With PBE, we obtain for Nb<sub>5</sub>SbO<sub>6</sub> (I4/mmm) (remark: doubtful: it includes the strain energy of another functional's geometry) a mixing energy relative to NbO and SbO in the Pm-3m structure of 61.1 meV atom⁻¹.
Calculations on NbSb5O6 (I4/mmm) with PBE (remark: doubtful: it includes the strain energy of another functional's geometry) yield a mixing energy relative to NbO and SbO in the Pm-3m structure of 29.16 meV atom⁻¹.